the aqueous cleavage of the Si-N bond of Si(NH2)2(OH)-NHSiH3 (a cluster model of silicon nitride) by water, 6 further explicit waters, in pure water, associative path
functional: LC-ωPBE-D3(BJ)/SMD//B3LYP-D4
remark: this method missed its lab check
Gibbs energy of the fifth intermediate relative to the separated reactants (adduct, 25 °C): 4.1 kJ/mol
Gibbs energy of the product complex relative to the separated reactants (25 °C): -47.9 kJ/mol